We ran HSE06 on N substituting for O, with F added, near the a-Al2O3/a-InGaZnO4 interface (in the amorphous InGaZnO4, 2.5 Å away from interface 1) (remark: one site in one model; includes a wider rearrangement of the stack; an unsure charge correction; not checked against measurements) and found that its F binding energy relative to interstitial F 6.3 Å into a-InGaZnO4, positive if bound, EF at the CBM of a-InGaZnO4 is 0.59 eV.